{"compound": "V2PdGa", "space_group": "P4/mmm, No. 123", "method": "DFT (r2SCAN)", "EFG Vzz (V) [×10²¹ V/m²]": -2.04, "asymmetry parameter of the electric field gradient at V": 0.60, "magnitude of the V quadrupole coupling constant [MHz]": 2.56, "V NQR frequency ν_NQR (highest line) [MHz]": 0.528, "EFG Vzz (Pd) [×10²¹ V/m²]": -10.9, "asymmetry parameter of the electric field gradient at Pd": 0.00}
{"compound": "Zr2RuPtBi2", "space_group": "I-42d, No. 122", "method": "r2SCAN shifted to the HSE06 gap", "real part of the refractive index at 589 nm with the electric field perpendicular to c": 5.56, "index of refraction along c at a wavelength of 589 nm": 5.79}
{"compound": "Sr2FeO3Cl", "space_group": "P4/nmm, No. 129", "method": "r2SCAN+U", "in-plane (ab) electron effective mass [m0]": 20}
{"compound": "Hf3Pd2Al4", "space_group": "C2/m, No. 12", "method": "DFT (r2SCAN)", "theoretical band-gap energy (incl. SOC) [eV]": 0.00}